r2SCAN meta-GGA predicts that Ga3 Ir1 Tm2 [P6_3/mmc] (remark: 4f moments left out) has a magnetic moment of 0.0 μB per atom. r2SCAN meta-GGA gives Li1 Na1 S1 [P4/nmm] a formation energy of -1.4 eV per atom. HSE06 hybrid DFT gives Mg1 O5 V2 [Cmcm] a largest atomic moment of 0.69 μB, a magnetisation of 0.00 T and a lead of parallel spins over the best other order of -7 meV per magnetic atom. r2SCAN meta-GGA predicts that Ag3 Ba1 F6(0 2 1) [Cmmm] has a work function of 5.4 eV. r2SCAN meta-GGA predicts that N2 Se1 Zr2(10-10) [P6_3/mmc] has a surface energy of 1.1 J/m². r2SCAN meta-GGA predicts that Co1 Cu2 O2 Se2 Sr2 [I4/mmm] has a formation energy of -1.5 eV per atom. r2SCAN meta-GGA predicts that Fe4 Ni15 Rh1(1 0 2) [P4/mmm] has a surface energy of 2.7 J/m². r2SCAN+U gives K3V3O8 [P-3m1] a volume of 15 Å³ per atom. When YH2 (Fm-3m) is measured, the density is 4.237 g/cm³. r2SCAN meta-GGA gives δ-YH2 [Fm-3m] a density of 4.29 g/cm³, an energy above competing phases of -27 meV/atom, a cohesive energy of 3.73 eV/atom and a states at Fermi level of 0.22 per eV per atom. HSE06+D3 predicts that CrO(PO4) [Pnma] has a computed band gap of 3.4 eV. r2SCAN+rVV10 gives Bi2 O6 S1 [C2/c] a bulk modulus of 110 GPa. r2SCAN meta-GGA gives KSmO2 [R-3m] a shear modulus of 49 GPa and a Young's modulus of 123 GPa. a test of r2SCAN's magnetic order (no splitting calculated) gives H6 K2 Li1 Mn1 [P-3m1] (remark: not an altermagnet) a mean altermagnetic splitting in HSE06 of 0.000 eV. PBEsol+DMFT at 600 K with a fixed double counting gives Ti3GaC2 MAX phase a magnetic ions' share of the states at the poorer edge of the gap by DMFT, taken as 0 if there is no gap or a wide band sets it of 0.00 %. r2SCAN+rVV10 predicts that As1 Cu1 Te1(1 0 0) [Pnma] has a surface energy of 0.5 J/m². AMSET (on r2SCAN's bands) predicts that AuInSe2 [Fdd2] (light: 520, lifetime: 1, gap: HSE06, bands: semilocal) has a mobility of electrons in the cell of 94.8 cm²/(V s) and a mobility of holes in the cell of 3.6 cm²/(V s). r2SCAN meta-GGA predicts that O8 Rb2 Se2 Sr1 [R-3m] has a magnetic moment of 0.0 μB per atom. HSE06 hybrid DFT predicts that Al4 Ba1 O8 Sr1 [Imm2] has a computed band gap of 6.1 eV. r2SCAN+rVV10 gives Ag1 As2 In3 S2 [P-4m2] a density of 5.29 g/cm³, an energy above competing phases of 42 meV/atom and a cohesive energy of 3.36 eV/atom. r2SCAN+DMFT on the frontier bands at 600 K gives Mg2 O4 Ru1 [P4_122] (bands: r2scan, kelvin: 600) an instantaneous local moment along one axis by DMFT on the frontier bands of 1.99 μB. r2SCAN meta-GGA predicts that Mo1 Sc1 Si1 [P-62m] has a density of 5.56 g/cm³, an energy above competing phases of 148 meV/atom, a cohesive energy of 5.29 eV/atom and a states at Fermi level of 0.57 per eV per atom. r2SCAN+rVV10 gives Br1 Cl1 Ra1(0 0 1) [Pnma] an ionization energy of 6.5 eV. r2SCAN meta-GGA predicts that ScAsTe [Pnma] has a density of 6.09 g/cm³, an energy above competing phases of 53 meV/atom and a cohesive energy of 4.16 eV/atom. r2SCAN meta-GGA gives Al1 P1 S2 Se2(1 0 -1) [C2] a surface energy of 0.0 J/m².